Ta2NbMo13 (P4/mmm); r2SCAN; Hill-averaged shear modulus G_H 119.6 GPa; Hill-averaged Young's modulus 310.9 GPa; alloy formation enthalpy from the Pm-3m parent compounds Nb3Mo13 and Ta3Mo13 -0.183 meV atom⁻¹; isotropic Poisson ratio (VRH) 0.300; v_L (polycrystal) 6.156 km s⁻¹; polycrystalline transverse sound velocity 3.289 km s⁻¹